DFT results

crystal & space group & system & functional & remark & result \\
\hline
CdHg4Se2Te3 & C2/m & - & TPSS & - & density of states within about 0.2 eV of the Fermi level 0.441 states/eV per atom \\
CaLa2ZrO6 & R3 & - & r2SCAN meta-GGA & - & volume 15 Å³ per atom \\
CsK2Au3Sb2 & R-3m & - & OFR2 & - & hole mass (harmonic mean over directions) 0.409 m_e; median energy of the optical transitions 2.868 eV \\
LiGeBiSe3 & P3m1 & - & GGA-PBEsol & - & energy of formation -0.5 eV per atom \\
MnTiF6 & P-1 & - & BLYP & doubtful & mean electron mass 2.87 electron masses \\
Ag2Zn2AlGaTe6 & P1 & - & HSE06 hybrid DFT & - & bulk modulus 45 GPa \\
hexagonal close-packed Ta & - & - & DFT-LDA & without LO-TO splitting & top optical phonon 193 cm⁻¹ \\
Ag2AlF5 & Immm & - & PET-MAD-S 1.6 (machine-learned potential) & - & bulk modulus 74 GPa \\
MgCoIr2B & P4/mmm & - & r2SCAN meta-GGA & - & density of states within about 0.2 eV of the Fermi level 0.510 states/eV per atom \\
HfZr2N2 & Immm & - & r2SCAN+SOC & - & density of states within about 0.2 eV of the Fermi level 0.449 states/eV per atom \\
AgInAl5 & P4/mmm & - & PET-MAD-S 1.6 (machine-learned potential) & - & elastic constant C44 11.21 GPa; Poisson's ratio (Hill average) 0.392; longitudinal speed of sound in a polycrystal 4.534 km/s; transverse speed of sound in a polycrystal 1.911 km/s; elastic Debye temperature 241.3 K \\
Fe4Al3 & I4/mmm & - & EAM (force field) & doubtful: it relaxed to a cell whose proportions differ from the given one's by over 8% & bulk modulus 101 GPa \\
Ti3MoCu3 & R3m & external pressure of 4.5 GPa & EAM (force field) & - & volume 15 Å³ per atom \\
Al2InAs3 & Cmc21 & +1.5% [001] uniaxial strain & HSE06 hybrid DFT & - & calculated band gap 1.8 eV \\
MoWSb3 & Cm & external pressure of 4 GPa & SOGGA11 & - & density of states within about 0.2 eV of the Fermi level 0.434 states/eV per atom \\
IrCuNi2Al4 & R-3m & - & PET-OMat-S (machine-learned potential) & - & lowest optical phonon at the zone centre (negative if imaginary) 78.50 cm⁻¹ \\